- Ge2BiSbTe5 in R3m: LDA calculated minimum direct band gap 0.261 eV